r2SCAN meta-GGA run on β-WO₃ (110) surface (space group Pbcn), terminated by WO₀.₅ (out of WO), with 0.5 O (out of WO) and 2 O beneath, from the bulk band edges finished: CBM depth below vacuum = 6.6 eV; vs experiment: WO3 (P21/c): electron affinity = 6.4 eV
r2SCAN meta-GGA run on BaRh2Si9 (space group C2/c), (001) surface, ending in Si over 2 Si, from the bulk band edges finished: CBM depth below vacuum = 4.2 eV